compound	case	functional	net Hirshfeld charge on the Ge atom [e]	Hirshfeld charge per terminal H on the central Ge atom [e]	net Hirshfeld charge of the hydroxide ligand [e]
gaseous GeH2(OH)⁺	singlet, cation of: dihydrido(hydroxo)germanium	ωB97X-D3(BJ)	0.87	0.06	0.01